Relaxed structures from a DFT study of the reaction MoO2Cl* → MoO2* + Cl* (further dissociation; following MoO2Cl2 → MoO2Cl* + Cl*; the grafted Mo is bonded to one N and one Ta of the surface) on bare cubic TaN(100), distorted

They can include metastable forms and reference structures, such as a clean host or a free molecule. Learned potentials proposed many of the starting structures, and made any amorphous part.

A slab (Cl2MoN48O2Ta48, net moment 0.2 μB), relaxed in r2SCAN+rVV10 with the first 32 atoms held:
101
Lattice="12.4087 0 0 0 12.4087 0 0 0 20" pbc="T T F"
N 0 0 6
N 3.102 0 6
N 6.204 0 6
N 9.306 0 6
Ta 1.551 1.551 6
Ta 4.653 1.551 6
Ta 7.755 1.551 6
Ta 10.858 1.551 6
N 0 3.102 6
N 3.102 3.102 6
N 6.204 3.102 6
N 9.306 3.102 6
Ta 1.551 4.653 6
Ta 4.653 4.653 6
Ta 7.755 4.653 6
Ta 10.858 4.653 6
N 0 6.204 6
N 3.102 6.204 6
N 6.204 6.204 6
N 9.306 6.204 6
Ta 1.551 7.755 6
Ta 4.653 7.755 6
Ta 7.755 7.755 6
Ta 10.858 7.755 6
N 0 9.306 6
N 3.102 9.306 6
N 6.204 9.306 6
N 9.306 9.306 6
Ta 1.551 10.858 6
Ta 4.653 10.858 6
Ta 7.755 10.858 6
Ta 10.858 10.858 6
N 4.67 1.395 8.096
N 10.849 1.357 8.093
N 7.796 1.72 8.111
Ta 3.242 3.101 8.115
N 7.809 4.464 8.116
N 10.819 4.846 8.104
Ta 2.948 6.193 8.111
Ta 9.092 6.199 8.141
N 4.637 7.584 8.139
N 10.804 7.553 8.139
N 1.565 7.923 8.128
N 7.781 7.945 8.098
Ta 3.259 9.33 8.117
N 1.523 10.682 8.059
N 7.783 10.653 8.12
N 10.872 11.046 8.076
Ta 9.118 12.386 8.144
Ta 0.189 0.007 8.157
N 1.563 1.723 8.186
Ta 6.123 3.127 8.21
Ta 9.503 3.103 8.166
Ta 12.28 3.092 8.239
N 1.548 4.486 8.156
N 4.635 4.83 8.159
Ta 0.102 6.206 8.245
Ta 6.345 6.198 8.187
Ta 9.518 9.316 8.155
Ta 12.24 9.303 8.201
N 4.656 11.022 8.151
Ta 2.928 12.404 8.162
Ta 6.347 12.385 8.195
Ta 6.078 9.318 8.259
Ta 10.877 1.623 10.177
Ta 4.813 1.734 10.22
Ta 7.663 1.682 10.216
Ta 7.669 4.597 10.229
Ta 1.461 4.744 10.238
Ta 10.942 4.662 10.212
Ta 1.425 7.65 10.221
Ta 10.953 7.702 10.219
Ta 7.671 7.791 10.196
Ta 4.736 7.876 10.216
Ta 7.677 10.868 10.207
N 9.253 0.043 10.32
N 3.273 0.115 10.288
N 3.133 3.146 10.339
Ta 4.802 4.593 10.251
N 3.084 9.27 10.308
Ta 10.881 10.781 10.342
N 12.276 0.015 10.373
N 3.097 6.211 10.363
N 9.278 6.209 10.375
N 9.306 9.249 10.356
Ta 1.565 10.944 10.389
N 6.222 0.056 10.479
Ta 1.497 1.445 10.547
N 9.331 3.144 10.478
N 0.066 9.31 10.471
Ta 4.76 10.807 10.467
N 0.045 3.092 10.571
N 6.182 6.226 10.568
N 6.285 9.293 10.717
N 12.356 6.179 10.791
N 6.248 3.155 10.933
O 4.349 11.033 12.325
O 1.908 1.356 12.384
Mo 2.663 11.964 12.393
Cl 10.726 10.808 12.708
Cl 1.878 11.203 14.385

A slab (Cl2MoN48O2Ta48, net moment 0.8 μB), relaxed in r2SCAN+rVV10 with the first 32 atoms held:
101
Lattice="12.4087 0 0 0 12.4087 0 0 0 20" pbc="T T F"
N 0 0 6
N 3.102 0 6
N 6.204 0 6
N 9.306 0 6
Ta 1.551 1.551 6
Ta 4.653 1.551 6
Ta 7.755 1.551 6
Ta 10.858 1.551 6
N 0 3.102 6
N 3.102 3.102 6
N 6.204 3.102 6
N 9.306 3.102 6
Ta 1.551 4.653 6
Ta 4.653 4.653 6
Ta 7.755 4.653 6
Ta 10.858 4.653 6
N 0 6.204 6
N 3.102 6.204 6
N 6.204 6.204 6
N 9.306 6.204 6
Ta 1.551 7.755 6
Ta 4.653 7.755 6
Ta 7.755 7.755 6
Ta 10.858 7.755 6
N 0 9.306 6
N 3.102 9.306 6
N 6.204 9.306 6
N 9.306 9.306 6
Ta 1.551 10.858 6
Ta 4.653 10.858 6
Ta 7.755 10.858 6
Ta 10.858 10.858 6
N 4.682 10.994 8.041
N 4.737 1.364 8.149
N 10.92 1.36 8.111
N 1.545 1.712 8.126
N 7.728 1.735 8.115
Ta 3.286 3.045 8.145
Ta 12.273 3.115 8.142
N 1.607 4.469 8.113
N 7.779 4.462 8.13
N 4.584 4.837 8.075
N 10.821 4.834 8.11
N 4.662 7.537 8.058
N 10.859 7.583 8.117
N 1.519 7.942 8.09
N 7.751 7.931 8.095
Ta 3.303 9.287 8.135
N 1.605 10.67 8.113
N 7.737 10.652 8.13
N 10.895 11.044 8.121
Ta 0.22 12.385 8.116
Ta 6.033 3.124 8.156
Ta 9.454 3.092 8.202
Ta 0.124 6.19 8.223
Ta 2.931 6.237 8.188
Ta 6.339 6.182 8.212
Ta 9.149 6.206 8.233
Ta 6.009 9.286 8.153
Ta 9.476 9.316 8.188
Ta 12.247 9.319 8.166
Ta 6.377 12.384 8.154
Ta 9.201 12.39 8.233
Ta 3.015 0.014 8.315
Ta 7.882 1.546 10.187
Ta 10.827 1.646 10.195
Ta 4.737 4.593 10.162
Ta 1.449 4.747 10.199
Ta 7.843 4.686 10.231
Ta 10.84 4.698 10.215
Ta 1.51 7.655 10.179
Ta 7.769 7.659 10.205
Ta 10.835 7.768 10.206
Ta 7.89 10.956 10.2
N 12.376 0.04 10.314
Ta 4.574 1.368 10.311
Ta 4.691 7.532 10.267
Ta 1.568 11.068 10.316
N 3.659 11.797 10.252
N 6.357 0.058 10.397
N 6.208 3.035 10.394
N 3.12 3.155 10.352
N 3.056 9.149 10.362
N 0.045 9.343 10.358
N 6.259 9.288 10.367
Ta 10.761 10.841 10.38
Ta 1.606 1.607 10.462
N 12.388 3.147 10.456
N 3.069 6.107 10.473
N 9.233 9.239 10.487
N 9.378 0.082 10.568
N 9.316 3.16 10.627
N 6.274 6.085 10.604
N 12.355 6.238 10.638
N 9.325 6.217 10.656
Ta 4.583 10.251 11.13
Mo 3.007 0.085 12.12
O 1.734 1.439 12.405
Cl 4.691 7.972 12.697
Cl 10.94 10.771 12.757
O 4.292 11.087 12.781

A slab (Cl2MoN48O2Ta48, net moment 0.3 μB), relaxed in r2SCAN+rVV10 with the first 32 atoms held:
101
Lattice="12.4087 0 0 0 12.4087 0 0 0 20" pbc="T T F"
N 0 0 6
N 3.102 0 6
N 6.204 0 6
N 9.306 0 6
Ta 1.551 1.551 6
Ta 4.653 1.551 6
Ta 7.755 1.551 6
Ta 10.858 1.551 6
N 0 3.102 6
N 3.102 3.102 6
N 6.204 3.102 6
N 9.306 3.102 6
Ta 1.551 4.653 6
Ta 4.653 4.653 6
Ta 7.755 4.653 6
Ta 10.858 4.653 6
N 0 6.204 6
N 3.102 6.204 6
N 6.204 6.204 6
N 9.306 6.204 6
Ta 1.551 7.755 6
Ta 4.653 7.755 6
Ta 7.755 7.755 6
Ta 10.858 7.755 6
N 0 9.306 6
N 3.102 9.306 6
N 6.204 9.306 6
N 9.306 9.306 6
Ta 1.551 10.858 6
Ta 4.653 10.858 6
Ta 7.755 10.858 6
Ta 10.858 10.858 6
Ta 2.914 0.01 8.074
N 4.638 1.365 8.136
N 10.875 1.365 8.101
N 7.776 1.726 8.088
N 1.543 4.479 8.133
N 4.587 4.817 8.107
N 10.855 4.862 8.084
Ta 2.878 6.213 8.134
Ta 9.107 6.174 8.141
N 4.589 7.541 8.094
N 10.775 7.577 8.143
N 7.809 7.933 8.114
N 1.563 7.952 8.134
Ta 3.296 9.301 8.137
Ta 6.036 9.268 8.132
N 1.549 10.653 8.082
N 7.698 10.677 8.144
N 10.922 11.046 8.112
Ta 0.205 12.406 8.138
Ta 6.321 0.012 8.186
N 1.536 1.723 8.209
Ta 3.256 3.07 8.162
Ta 6.051 3.089 8.207
Ta 9.467 3.118 8.168
Ta 12.254 3.103 8.182
N 7.74 4.446 8.165
Ta 6.295 6.185 8.189
Ta 12.249 9.28 8.195
Ta 9.478 9.351 8.172
N 4.669 10.99 8.156
Ta 9.188 12.377 8.233
Ta 0.127 6.244 8.262
Ta 7.776 1.502 10.183
Ta 10.816 1.603 10.182
Ta 4.757 4.669 10.208
Ta 7.629 4.673 10.247
Ta 10.824 4.653 10.18
Ta 1.42 4.761 10.216
Ta 7.641 7.615 10.207
Ta 4.749 7.659 10.175
Ta 10.937 7.829 10.22
Ta 7.871 10.9 10.21
N 3.244 12.338 10.185
N 12.357 0.073 10.339
Ta 4.663 1.573 10.268
N 3.172 9.293 10.28
Ta 1.512 11.008 10.29
N 3.09 3.156 10.361
N 3.107 6.167 10.359
N 9.258 6.198 10.421
Ta 1.458 7.676 10.377
N 9.24 9.206 10.423
N 6.199 9.332 10.428
N 0.056 9.401 10.396
Ta 10.748 10.866 10.376
N 9.266 3.145 10.5
N 12.394 3.094 10.484
N 6.231 12.345 10.451
N 9.315 0.08 10.568
Ta 1.637 1.515 10.636
N 6.227 3.044 10.602
N 12.258 6.19 10.604
Ta 4.659 10.804 10.739
N 6.169 6.169 10.847
Mo 2.95 0.047 12.224
O 1.636 1.428 12.548
O 4.399 11 12.54
Cl 1.633 7.767 12.743
Cl 10.85 10.778 12.752

A slab (Cl2MoN48O2Ta48, net moment 0.1 μB), relaxed in r2SCAN+rVV10 with the first 32 atoms held:
101
Lattice="12.4087 0 0 0 12.4087 0 0 0 20" pbc="T T F"
N 0 0 6
N 3.102 0 6
N 6.204 0 6
N 9.306 0 6
Ta 1.551 1.551 6
Ta 4.653 1.551 6
Ta 7.755 1.551 6
Ta 10.858 1.551 6
N 0 3.102 6
N 3.102 3.102 6
N 6.204 3.102 6
N 9.306 3.102 6
Ta 1.551 4.653 6
Ta 4.653 4.653 6
Ta 7.755 4.653 6
Ta 10.858 4.653 6
N 0 6.204 6
N 3.102 6.204 6
N 6.204 6.204 6
N 9.306 6.204 6
Ta 1.551 7.755 6
Ta 4.653 7.755 6
Ta 7.755 7.755 6
Ta 10.858 7.755 6
N 0 9.306 6
N 3.102 9.306 6
N 6.204 9.306 6
N 9.306 9.306 6
Ta 1.551 10.858 6
Ta 4.653 10.858 6
Ta 7.755 10.858 6
Ta 10.858 10.858 6
N 1.659 1.602 8.046
Ta 12.382 0.244 8.148
N 7.941 1.546 8.109
N 10.608 1.505 8.1
N 4.446 1.604 8.12
Ta 12.319 2.953 8.128
N 7.548 4.531 8.104
N 1.323 4.635 8.081
N 4.811 4.587 8.122
N 11.02 4.769 8.109
N 4.443 7.75 8.128
N 10.675 7.673 8.127
N 1.741 7.82 8.14
N 7.928 7.81 8.147
Ta 6.156 9.1 8.107
N 4.835 10.816 8.106
N 7.566 10.779 8.079
N 1.364 10.917 8.11
N 11.063 10.935 8.148
Ta 6.169 0.125 8.189
Ta 6.189 2.878 8.176
Ta 9.324 3.239 8.205
Ta 3.061 3.268 8.161
Ta 9.236 6.044 8.162
Ta 3.081 6.071 8.214
Ta 6.194 6.266 8.181
Ta 0.03 6.413 8.154
Ta 12.39 9.197 8.218
Ta 9.369 9.437 8.172
Ta 3.091 9.509 8.166
Ta 9.287 12.228 8.199
Ta 3.145 12.268 8.219
N 2.643 0.451 10.173
Ta 7.703 1.576 10.19
Ta 10.716 4.575 10.183
Ta 4.661 4.738 10.22
Ta 7.617 4.701 10.207
Ta 1.604 4.774 10.16
Ta 4.728 7.599 10.226
Ta 7.636 7.575 10.234
Ta 1.484 7.785 10.208
Ta 10.877 10.779 10.205
Ta 7.89 10.879 10.163
N 12.362 0.096 10.338
Ta 4.598 1.342 10.297
Ta 10.783 1.644 10.338
Ta 1.773 10.852 10.312
N 9.321 0.003 10.448
N 2.989 3.158 10.383
N 12.396 3.217 10.366
N 9.287 6.19 10.418
N 12.363 6.199 10.385
Ta 10.945 7.902 10.382
N 3.174 9.207 10.382
N 6.258 9.217 10.371
N 9.246 9.268 10.417
N 6.09 3.027 10.462
N 9.119 3.146 10.499
N 0.148 9.454 10.522
Ta 4.742 10.8 10.451
N 6.309 12.348 10.465
N 3.064 6.253 10.595
N 6.184 6.137 10.885
Ta 1.279 1.666 10.977
Mo 3.237 12.245 12.094
O 4.556 10.938 12.396
O 1.822 1.24 12.678
Cl 10.896 1.751 12.735
Cl 10.962 7.868 12.765
